DFT-PBEsol run on Sc2InN3 (P-3m1, trigonal), biaxial ε∥ = -3.6%, (0001) plane finished: calculated bandgap energy = 0.6 eV
PBEsol+DMFT run on Hf3NbC2N2 (P-6m2, hexagonal) finished: calculated bandgap energy = 0.0 eV
HSE12 run on GaSi5 (P-3m1, trigonal) finished: calculated bandgap energy = 0.0 eV
DFT-PBEsol run on magnesium monoxide (P42/mnm, tetragonal), -0.5% uniaxial strain parallel to [110] finished: calculated bandgap energy = 3.4 eV [experiment: unstrained MgO (magnesia, Fm-3m): band gap = 7.8 eV]
DFT-HSE06 run on Cd3Zn2S3Se2 (R3m, rhombohedral) finished: calculated bandgap energy = 2.2 eV
DFT-PBEsol run on hafnon (hafnium(IV) silicate), under 10 GPa pressure finished: calculated bandgap energy = 5.6 eV [experiment: HfSiO4 (amorphous) at ambient pressure: band gap = 6.0 eV]
HSE03 run on In5N2As3 (R3m), at 3 GPa finished: calculated bandgap energy = 0.0 eV
rev-vdW-DF2 run on TiCuZnAl (F-43m, cubic), cell parameters taken from TiPdZnAl finished: calculated bandgap energy = 0.0 eV